Compound, System, Method, d(C–H) [Å], d(C–N) [Å], Shortest C-C bond distance [Å], Longest C–C bond length [Å], z coordinate relative to the highest non-hydrogen atom of the slab without adsorbate [Å]
α-cristobalite SiO2(101) surface with 4.9 single silanol groups per nm², "C atom (in a molecule with no bond to the surface; bonded to H, N and 2 C; one of 2 alike) of intact adsorbed SiH3(NiPr2), coverage 0.61 per nm²", r2SCAN+rVV10, 1.10, 1.49, 1.52, 1.53, 2.0